Simulation summary

tetragonal SnS (stannous sulfide) [P4/nmm, tetragonal], (001) surface plane, 5.7 Å slab; PBEsol; computed smallest direct gap: 1.225 eV [measured: bulk SnS (orthorhombic, Pnma): smallest direct gap 1.3 eV]
tetragonal RuV8 [I4/mmm, tetragonal]; BLYP; density of states within about 0.2 eV of the Fermi energy: 1.279 states/eV per atom
orthorhombic AgCo3Ir2 [Pmm2, orthorhombic]; PET-OMat-S (machine-learned potential); V/N: 13.4 Å³ per atom
tetragonal Pt8Zr [I4/mmm, tetragonal]; EAM (force field); V/N: 16.0 Å³ per atom
(100)-oriented monoclinic Hf2N2O surface [C2/m, monoclinic], 17.7 Å slab; MACE-MPA-0 (machine-learned potential); specific surface energy: 1.55 J/m2
ScGeO, (100)-oriented film, with a thickness of about 7 Å, orientation given in the ordered crystal's own axes; HSE06; density of states within about 0.2 eV of the Fermi energy: 0.365 states/eV per atom
W5Cr3N8 [P3m1], C substituting for N (site 1 of 8), 12.5% C; v2-sregTM; density of states within about 0.4 eV of the Fermi energy: 0.474 states/eV per atom; spin polarization P close to the Fermi level: 13.56 %; total magnetic moment per cell: 5.374 μB; maximum local spin moment: 1.886 μB
(11-20)-oriented hexagonal CrTaB4 surface [P6/mmm, hexagonal], 9.2 Å slab; HSE06; computed bandgap energy: 0.00 eV